r²SCAN gives AgCoS₂ in R3̄m a constant-volume specific heat (Cv, 298 K) of 0.376 kJ/(kg K).
r2SCAN+rVV10 predicts that Sr₂Bi₂Te₅ in P3̄m1 has a constant-volume specific heat (Cv, 298 K) of 0.179 kJ/(kg K).
r²SCAN predicts that BaSb₂B₄O₁₂ in C2/c has a constant-volume specific heat (Cv, 298 K) of 0.470 kJ/(kg K).
r2SCAN+rVV10 gives ordered SrTe₀.₂Se₀.₈ in I4/m a constant-volume specific heat (Cv, 298 K) of 0.275 kJ/(kg K).
r2SCAN+rVV10 predicts that AuPS₄ in P1̄ has a constant-volume specific heat (Cv, 298 K) of 0.357 kJ/(kg K).
r2SCAN+rVV10 gives Cd4TeSe3 in R3m a constant-volume specific heat (Cv, 298 K) of 0.237 kJ/(kg K).
r²SCAN gives Ta₂RuPtSn₂ in I4̄2d a constant-volume specific heat (Cv, 298 K) of 0.159 kJ/(kg K).
r²SCAN gives Mg₂ZnO₃ in Cc a constant-volume specific heat (Cv, 298 K) of 0.689 kJ/(kg K).
r²SCAN gives β-VO(PO4) in Pnma a constant-volume specific heat (Cv, 298 K) of 0.689 kJ/(kg K).
r2SCAN+rVV10 gives Ba₃Al₂P₄ in C2/c a constant-volume specific heat (Cv, 298 K) of 0.347 kJ/(kg K).
r2SCAN+U+rVV10 predicts that titanium(III) oxybromide in Pmmn has a constant-volume specific heat (Cv, 298 K) of 0.441 kJ/(kg K).
r2SCAN+rVV10 gives Ag₃VTe₄ in P4̄3m a constant-volume specific heat (Cv, 298 K) of 0.217 kJ/(kg K).